Q: What does HSEsol give for Ga₆N₅P (space group Cm)?
A: The computed largest eigenvalue gap in the neighborhood of the Fermi level is 0.550 eV and the computed energy gap between occupied and unoccupied states is 0.550 eV.

Q: What does PBE+D3(BJ) give for Rh_Pt in PtSeTe (space group P3m1) (sublattice concentration 1/9)?
A: The ΔE_sub is -0.26 eV.

Task: estimate the PBE result for Liᵢ⁰ in Ti₂CaSrO₆ (space group I-42m) (pure-element reservoirs, 40-atom supercell) (remark: doubtful: it includes the strain energy of another functional's geometry).
Answer: E_form 1.29 eV

Task: estimate the PET-OMat-S (machine-learned potential) result for PbNb₆Si (space group Pm-3).
Answer: bulk modulus 151 GPa